- FrMn5Te8 in C2/m, #12: r2SCAN+rVV10 net magnetic moment μ 1.4 μB per atom
- CaMgNiGe2 in I-4m2, #119: DFT (r2SCAN) 11 component of the elastic stiffness tensor in Voigt notation 127 GPa, 12 component of the elastic stiffness tensor in Voigt notation 43.6 GPa, 13 component of the elastic stiffness tensor in Voigt notation 47.3 GPa, 33 component of the elastic stiffness tensor in Voigt notation 161 GPa, 44 component of the elastic stiffness tensor in Voigt notation 50.7 GPa, 66 component of the elastic stiffness tensor in Voigt notation 42.0 GPa